Computed values

At the a collision-limit estimate on r²SCAN-D4//PBE0-D3(BJ) with Lindemann falloff level, the gas-phase reaction AlH2(hfac) → AlH2 + hfac (hfac: hexafluoroacetylacetonate) (remark: not checked against measurements) shows a common logarithm of an upper bound to k in s⁻¹ at 300 °C, N2 bath gas at 100 Pa of -31.1.
At the r2SCAN level, a substrate-free layer, 1.79 nm thick, parallel to the (100) plane of nickel monosilicide in Pnma (28-atomic-layer slab, Si-terminated on both sides, unrelaxed spacing of 0.87 Å to the subsurface Ni layer, T = 300 K, transport along [010], projected onto atomic spheres) shows a layer-resolved ballistic conductance fraction (layer 7 from the top, Ni plane) of 5.5 %, a layer-resolved ballistic conductance fraction (layer 8 from the top, Si plane) of 1.0 %, a layer-resolved ballistic conductance fraction (layer 9 from the top, Si plane) of 1.2 %, a layer-resolved ballistic conductance fraction (layer 10 from the top, Ni plane) of 4.9 %, a layer-resolved ballistic conductance fraction (layer 11 from the top, Ni plane) of 4.6 % and a layer-resolved ballistic conductance fraction (layer 12 from the top, Si plane) of 1.1 %.
At the optB88-vdW//rev-vdW-DF2 level, Ta(NH)* + HI* formation from Ta(HI)(NH)* on the (10-11) plane of ε-TaN with a terminating N layer (remark: the same calculation in rev-vdW-DF2 missed its lab check) shows an energy barrier for the surface reaction from the adsorbed initial state of 0.74 eV.
According to CCSD(T)//ωB97X-D3(BJ), Cl atom elimination from TiCl(OH)3 upon gas-phase electron capture to leave the Ti(OH)3⁻ anion (remark: not checked against measurements; some of this molecule's thresholds have a large triples correction) has a reaction threshold energy from thermochemistry at 0 K of 3.94 eV.
At the PBEsol level, a B interstitial defect (B_i) in anatase titanium dioxide (most stable configuration on the diffusion path) (remark: not checked against measurements) shows a defect relaxation volume in charge state +3 at EF = E_VBM of 9.3 Å^3 and a relaxation volume for q = +3, EF at the CBM of 5.7 Å^3.
At the r²SCAN-D4//ωB97X-D3(BJ) level, gaseous FeCl (name: iron monochloride) (remark: not checked against measurements) shows an anion VDE of 1.73 eV.
According to TASK on r²SCAN geometries, Ga-site-doped GaN (P63mc, [Si]/([Si]+[Ga]) = 6.25%, N_Si = 2.7×10²¹ cm⁻³) (regularly spaced neutral dopants, constrained to the pristine r2SCAN cell, no SO coupling) (remark: not checked against measurements) has an Ev(doped) − Ev(undoped) for the lowest sublevel of the split edge of -0.763 eV, a spectral weight of the lowest sublevel of the split valence band edge of 7 %, an energy shift upon doping of the second-lowest component of the split valence band maximum of -0.079 eV and a Bloch spectral weight of the second level of the split VBM in order of increasing energy of 83 %.
At the HSE06 level, Si replacing Zr (Si_Zr) in monoclinic zirconia (charge +1, spin 1/2, about C1 symmetry, nucleus: Zr with 7 O at 2.04 to 2.30 Å, 3.51 Å from the atom with the most spin) (remark: the isotropic part is numerically unsure by about 3 MHz; the isotropic part lacks core polarization) shows a ⁹¹Zr isotropic hyperfine coupling constant of 2.88 MHz.
At the optB88-vdW//rev-vdW-DF2 level, the reaction Ru(PhEt)(chd)* → Ru(cyclo[C(CHCH3)CHCHCHCHCH])(chd)* + H* on Ru(0001) precovered with 1.3 PhEt per nm² (1.59 nm² cell, PhEt: ethylbenzene, chd: 1,3-cyclohexadiene) (remark: the same calculation in rev-vdW-DF2 missed its lab check on clean surfaces' barriers) shows an energy barrier for the surface reaction from the adsorbed initial state of 0.49 eV and a ΔEa,app (covered − clean), with gas-phase reference states of 0.59 eV.
According to PBEsol, orthorhombic HfO2 (space group Pbca, antipolar) (-3% biaxial strain relative to the polar phase's (101) plane, lowest-energy orientation for this phase) (remark: not checked against measurements) has a smallest pseudocubic lattice constant of 4.867 Å, a second-longest pseudocubic lattice parameter of 5.029 Å and a maximum pseudocubic lattice parameter of 5.212 Å.
According to rev-vdW-DF2, scission of CH2* into CH* and H* on Si-terminated MnP-type RhSi(011) (cell axes ordered b < a < c) (remark: this method missed its lab check) has an energy barrier for the surface reaction from the adsorbed initial state of 1.33 eV.
At the ωB97M-V//r²SCAN+rVV10 level, the reaction Zn(CH3)2* → Zn vacancy + Zn(CH3)2(g) at a top Zn atom (originally bonded to 4 Cl) on delta-ZnCl2 (100) (lateral cell area of 1.82 nm²) (remark: not checked against measurements; a state may be metastable) shows an etch product desorption energy of 1.18 eV.
At the PBE0-D3(BJ) on r²SCAN+rVV10 geometries level, the reaction Mg-O + HF → Mg-F + H-O of one molecule with one Mg-O bond in MgSiO3 (amorphous) (one representative site: d(Mg–O) = 2.35 Å, attacked Mg neighbors 6 O, leaving O neighbors 1 Si + 3 Mg, ∠Mg–O–X = 79°, 113°, 126° from this bond) (remark: a learned potential made the glass; the molecule falls apart with no barrier) shows a calculated zone-center band gap of the reacted supercell of 6.35 eV.
At the transition-state theory on r²SCAN+rVV10 level, a single Ru atom adsorbed on Re(0001) (remark: this method missed its lab check on barriers) shows an adatom hop rate per path along the easy diffusion direction at 25 °C of 10000 s⁻¹, an adatom hop rate per path along the easy diffusion direction at 100 °C of 560000 s⁻¹, an adatom hop rate per path along the easy diffusion direction at 250 °C of 5.3e+07 s⁻¹ and an adatom hop rate per path along the easy diffusion direction at 400 °C of 6.6e+08 s⁻¹.
At the HSE06 ΔSCF on r²SCAN geometries level, a Zn atom (with a share of the trapped electrons; neighbours O at 1.98, 2.12 and 2.18 Å; nearest metal Zn at 2.47 Å; 3.6 Å from the defect) at interstitial H (charge -1; as a hydroxyl; nearest metals Ga at 2.5 Å, Ga at 2.6 Å, Ga at 2.6 Å, In at 2.7 Å and Ga at 3.4 Å) in In-Ga-Zn oxide (amorphous, 1:2:1 metal atomic ratio) (remark: not checked against measurements; a learned potential made the glass; metals trap two of the electrons, and in HSE06 such forms are almost never as stable as charge +1; includes a lasting rearrangement of the glass; without the cell's charged background, about 0.2 eV higher per unit of positive charge) shows a Zn 2p core-level shift (CLS) from the mean Zn binding energy in the pristine film of 0.11 eV.
According to r²SCAN+rVV10, Et2O adsorbed on hydroxylated α-Al2O3(0001), with 15.3 bridging OH per nm² (undissociated, 0.73 molecules/nm²) has a closest H···O hydrogen-bonding contact, surface O-H as donor of 1.94 Å, a largest change in C–O bond distance upon adsorption of 0.019 Å and a largest change in C–H bond distance upon adsorption of -0.011 Å.